{"compound": "Al₆Ru₂Mo", "space_group": "Fmmm", "system": "(001) biaxial strain, ε = +0.5%", "method": "r²SCAN", "longest Mo–X distance (X = first-shell neighbor) [Å]": 3.192, "strain along the (001) plane normal [%]": -0.397}
{"compound": "Mo₁₄NbCu", "space_group": "Cmmm", "system": "under 6 GPa pressure", "method": "r²SCAN", "longest Mo–X distance (X = first-shell neighbor) [Å]": 3.176, "change in cell volume [%]": -2.199}
{"compound": "AlMo₄Ti", "space_group": "C2/m", "system": "[001] axis strained uniaxially by +1.5%", "method": "r²SCAN", "longest Mo–X distance (X = first-shell neighbor) [Å]": 3.252, "average strain perpendicular to the loading direction [%]": -0.433}
{"compound": "TiAlMo5", "space_group": "Fmm2", "system": "at 3 GPa", "method": "r²SCAN", "longest Mo–X distance (X = first-shell neighbor) [Å]": 2.730, "change in cell volume [%]": -1.328}
{"compound": "WMo3S2Te6", "space_group": "Imm2", "system": "+0.5% biaxial strain in the (010) plane", "method": "r2SCAN+rVV10", "longest Mo–X distance (X = first-shell neighbor) [Å]": 2.742, "strain along the (010) plane normal [%]": -0.265}
{"compound": "MoW₃Nb", "space_group": "Fmm2", "system": "[010] axis strained uniaxially by +3%", "method": "r²SCAN", "longest Mo–X distance (X = first-shell neighbor) [Å]": 2.810, "average strain perpendicular to the loading direction [%]": -0.882}
{"compound": "Mo₃Ta₄", "space_group": "C2/m", "system": "(001) biaxial strain, ε = -0.5%", "method": "r²SCAN", "longest Mo–X distance (X = first-shell neighbor) [Å]": 2.823, "strain along the (001) plane normal [%]": 0.487}
{"compound": "InMo₃Cr₂V₆", "space_group": "Immm", "system": "under 6 GPa pressure", "method": "r²SCAN", "longest Mo–X distance (X = first-shell neighbor) [Å]": 3.029, "change in cell volume [%]": -2.647}
{"compound": "Mo2Ag3Co3", "space_group": "Amm2", "system": "-1.5% uniaxial strain along [010]", "method": "GGA-PBEsol", "longest Mo–X distance (X = first-shell neighbor) [Å]": 2.860, "average strain perpendicular to the loading direction [%]": 0.559}
{"compound": "Mo3WO12", "space_group": "Cm", "system": "+1% biaxial strain in the (001) plane", "method": "r2SCAN+rVV10", "longest Mo–X distance (X = first-shell neighbor) [Å]": 2.183, "strain along the (001) plane normal [%]": -1.319}
{"compound": "Cr₂MoC", "space_group": "Cmcm", "system": "[100] axis strained uniaxially by +0.75%", "method": "r²SCAN", "longest Mo–X distance (X = first-shell neighbor) [Å]": 2.952, "average strain perpendicular to the loading direction [%]": -0.254}
{"compound": "MoP₂ (molybdenum diphosphide)", "space_group": "Cmc2₁", "system": "(001) biaxial strain, ε = -0.8%", "method": "r²SCAN", "longest Mo–X distance (X = first-shell neighbor) [Å]": 2.493, "strain along the (001) plane normal [%]": 0.542}